We ran r2SCAN+rVV10 with HSE06 band edges on interstitial C in zinc-blende GaSb in F-43m (remark: an unsure finite-size correction; a lower state may be missing; spin-orbit coupling matters here, and is left out; not converged with the cell's size) and found that its transition level above valence band (+1/0) is 0.15 eV, its transition level below conduction band (+1/0) is 0.73 eV, its transition level above valence band (0/-1) is 0.65 eV and its transition level below conduction band (0/-1) is 0.23 eV.
When Zn on Al's site next to interstitial H in wurtzite AlN in P63mc (charge 0, atom: N with 3 Al at 1.85 to 1.88 Å and 1 Zn at 1.94 Å, 1.9 Å from the defect) is calculated with r2SCAN ΔSCF (remark: such values missed their lab check), the core-level N 1s binding-energy shift (relative to the perfect crystal) is -0.32 eV, the initial-state part of the N 1s shift (relative to the perfect crystal) is -0.18 eV and the final-state (screening) part of the N 1s shift (relative to the perfect crystal) is -0.14 eV.
We ran PBEsol on rescaled r2SCAN geometries on a suspended (111)-oriented film, 1.24 nm in thickness, of cubic NiSi$_2$ in Fm$\bar{3}$m, #225 (12-atomic-layer slab, Si-terminated on both sides, unrelaxed spacing of 0.78 Å to the subsurface Ni layer, ordered Cl adlayer of 8 atoms/nm² on the top surface) and found that its density of states at the Fermi level (per atom of the conductor) is 0.263 states/(eV atom).
We ran transition-state theory on rev-vdW-DF2//r2SCAN+rVV10 on tricarbonyl(trimethylenemethane)ruthenium adsorbed on amorphous TiO2 with 4.1 OH per nm² (1.46 nm² cell, gas at 10 Pa) (remark: not checked against measurements; one patch of a glass that a learned potential made) and found that its log10 of the equilibrium fractional coverage by the intact molecule, ignoring reactions (250 °C) is -7.6.
When a Ga atom (bonded to 5 O; 3.32 Å from the defect) at interstitial H (charge -1; as a hydroxyl; nearest metals Zn at 2.6 Å, Ga at 2.6 Å, Ga at 2.7 Å, In at 3.3 Å and In at 3.3 Å) in amorphous mixed oxide of indium, gallium and zinc in the atomic proportions 1:3:2 is calculated with LAK on r2SCAN geometries (remark: such values missed their lab check; a learned potential made the glass; metals trap two of the electrons, and in HSE06 such forms are almost never as stable as charge +1), the quadrupole coupling C_Q of ⁷¹Ga is 23.2 MHz.
When the gas-phase dissociation SiMe2(SH)⁺ → SiMe(SH)⁺ + CH3 is calculated with ωB97M-V//ωB97X-D3(BJ) (remark: not checked against measurements), the dissociation energy at 0 K is 4.20 eV.
When the asymmetric 44° grain boundary (1 0 1)/(4 3 -5) in Os2Al3-type Ru2Al3 is calculated with r2SCAN meta-GGA (remark: not checked against measurements), the grain boundary energy is 1.71 J/m².
We ran DFT (PBEsol) on rutile TiO$_2$–HfO$_2$ with (001) superlattice ordering (1 and 1 cation planes in turn, stress-free, space group Cmm2, the ideal rutile cell's axes a ≤ b) (remark: not checked against measurements; the cell is polar, so this may be a frozen ferroelectric's response; its symmetry isn't settled; undoped rutile TiO2 comes out much too soft) and found that its ionic polarization from formal charges is 22.5 μC/cm².
We ran HISS on an O dangling bond (backed by one Si) with added H near the interface of SiO2 on Si(001) (model 4) (7.4 Å into the a-SiO$_2$ from interface 1) (remark: one site in one model; a lower structure may be missing; the same calculation in HSE06 missed its lab check) and found that its passivation reaction energy (negative if exothermic) exchanging atoms with H2 molecules (Fermi level at mid-gap of Si) is -2.90 eV.
We ran DFT-LDA on Hf$_{0.5}$Zr$_{0.5}$O$_2$ (polar orthorhombic, No. 29) doped with Ta on 6.25% of cation sites and N on 3.12% of anion sites (cell and ions relaxed to zero stress, single Hf$_{15}$Zr$_{15}$Ta$_2$O$_{62}$N$_2$ SQS cell) (remark: not checked against measurements) and found that its Hill bulk modulus is 235 GPa and its Hill shear modulus is 116 GPa.
When a freestanding Hf$_{0.5}$Zr$_{0.5}$O$_2$ membrane with (100) faces and 3 cation layers, derived from the monoclinic P21/c polymorph (clean surfaces, Hf and Zr occupying alternate lattice planes) is calculated with r2SCAN+rVV10 (remark: not checked against measurements; it may have no barrier to the lower form; only metastable; the k-mesh can miss a band edge), the electron affinity (from the bulk band edge, face with the higher vacuum level) is 3.72 eV and the electron affinity (from the bulk band edge, face with the lower vacuum level) is 2.56 eV.
We ran r2SCAN meta-GGA on the Σ59 (553)[1-10] symmetric tilt grain boundary in fluorite CoSi2 (remark: not checked against measurements; a lower structure may exist) and found that its grain boundary energy is 1.242 J/m² and its excess volume per area is 0.11 Å.
We ran r2SCAN-D4//ωB97X-D3(BJ) on gaseous IrCp(thf)⁻ (quartet, in loosely held pieces, anion of: (cyclopentadienyl)(tetrahydrofuran)iridium) (remark: a ground state's spin is unsure) and found that its electronic energy of the doublet relative to the quartet is 0.05 eV.
We ran ωB97X-D3(BJ) on gaseous AsH2(CF3)⁻ (doublet, anion of: (trifluoromethyl)arsine) (remark: the ion is at best metastable) and found that its zero-point energy is 0.695 eV, its lowest harmonic wavenumber is 54 cm-1 and its highest harmonic wavenumber is 2214 cm-1.
When the gas-phase reaction HfPh(NMe2)3 → Hf(NMe2)3 + Ph is calculated with ωB97M-V//PBE0-D3(BJ) (remark: not checked against measurements), the bond dissociation enthalpy at 298 K is 388.7 kJ/mol, the Gibbs energy of reaction at 298 K and 1 bar is 336 kJ/mol, the Gibbs energy of reaction at 500 K and 1 bar is 298 kJ/mol and the Gibbs energy of reaction at 700 K and 1 bar is 260 kJ/mol.
When a pseudomorphically strained Co thin film on an adsorbate-free Ta-terminated θ-TaN(0001) substrate (3-monolayer film) is calculated with r2SCAN+rVV10 (remark: the slab's magnetism may be an artefact), the work function is 4.16 eV, the shortest distance from the first layer to substrate Ta is 2.66 Å, the Bader charge per atom of the first layer is -0.30 e, the magnitude of the top layer's Hirshfeld spin moment per atom is 2.16 μB and the top layer's d-band centre relative to the Fermi level is -1.96 eV.
When the reaction [C3H8N]* + HfCp(NMe2)3 → NMe2* + [C3H8N]Hf(C5H5)(NMe2)2* (HfCp(NMe2)3 = (cyclopentadienyl)tris(dimethylamido)hafnium) at a full inhibitor layer of trimethylamine (bound by NMe3 → C3H8N* + ½ H2; 3.2 per nm²) on bare Ru(0001) (1.57 nm² cell) is calculated with r2SCAN+rVV10 (remark: an unconfirmed saddle), the Bader charge of the reacting Ru atom at the transition state is 0.08 e and the Bader charge of the reacting Hf atom at the transition state is 2.38 e.
When polar orthorhombic HfO$_2$ (space group 29) with cation-site Yb at 6.25% and compensating O vacancies on 1.56% of the O sublattice (cell and ions relaxed to zero stress, single Hf$_{30}$Yb$_2$O$_{63}$ SQS cell) is calculated with r2SCAN meta-GGA (remark: not checked against measurements), the mean optical permittivity is 4.64.
When near-interfacial V_O in an amorphous Al$_2$O$_3$/InGaZnO$_4$ bilayer, both layers amorphous (mixed In/Zn coordination (2 In, 2 Zn), 1.6 Å inside a-InGaZnO$_4$ from interface 2, E$_F$ at the top of the a-InGaZnO$_4$ valence band, μ set by molecular O$_2$) is calculated with r2SCAN meta-GGA (remark: one site in one model; not checked against measurements), the formation energy (charge 0) is 3.81 eV.
When the gas-phase protolysis MoOCl4 + CH3CH(CH3)OH → MoO(CH3CH(CH3)O)Cl3 + HCl is calculated with transition-state theory with Eckart tunneling on ωB97M-V//ωB97X-D3(BJ) (remark: this method missed its lab check on rates), the log10 of the rate constant in cm³ molecule⁻¹ s⁻¹ (100 °C, high-pressure limit) is -15.0, the log10 of the rate constant in cm³ molecule⁻¹ s⁻¹ (200 °C, high-pressure limit) is -15.1, the log10 of the rate constant in cm³ molecule⁻¹ s⁻¹ (300 °C, high-pressure limit) is -15.1 and the log10 of the rate constant in cm³ molecule⁻¹ s⁻¹ (400 °C, high-pressure limit) is -15.1.
When the gas-phase dissociative electron attachment e⁻ + LiMe → Li⁻ + CH3 is calculated with ωB97M-V//ωB97X-D3(BJ) (remark: not checked against measurements), the thermochemical threshold energy at 0 K is 1.65 eV.
When cubic SiC in F$\bar{4}$3m, #216 (pure shear stress on the (111) plane in the [$\bar{1}$$\bar{1}$2] direction) is calculated with r2SCAN meta-GGA, the strain normal to the plane (at 21% shear strain) is 1.6 %, the strain normal to the plane (at 24.5% shear strain) is 2.4 %, the strain normal to the plane (at 28% shear strain) is 3.2 %, the strain normal to the plane (at 30.4% shear strain) is 3.9 %, the strain normal to the plane (at 31.5% shear strain) is 4.2 % and the strain normal to the plane (at 32.4% shear strain) is 4.6 %.
When the reaction O-H* + MoCl5 → O-MoCl4* + HCl at a full inhibitor layer of CF3COOH (bound by CF3COOH + OH* → C2O2F3* + H2O; 3.4 per nm²) on a-SiO$_2$ (4.1 OH/nm²) (in-plane cell area 1.45 nm²) is calculated with HSE06-D3(BJ)//r2SCAN+rVV10 (remark: not checked against measurements; a higher saddle may lie on the way; one patch of a glass that a learned potential made; the slab has a lower form), the transition-state energy (relative to the separated reactants) is 2.07 eV, the activation barrier (from the adsorbed state) is 2.63 eV and the shift of the transition-state energy by the inhibitor (inhibited less uninhibited surface, each at its best site) is 2.57 eV.
When the etch step (*N)2(*NH)SiCl + H2O(g) → (*N)2SiCl(OH)···*NH2 (H2O adding across the Si-N back bond (to *NH)) on β-Si$_3$N$_4$(0001) with NH$_2$ and NH coverages of 6.0 and 6.0 nm⁻² (A$_{cell}$ = 1.50 nm²) is calculated with HSE06-D3(BJ)//r2SCAN+rVV10 (remark: not checked against measurements; other bonds change too; the product isn't quite the equation's), the reaction energy (from the separated reactants to the product) is -1.03 eV.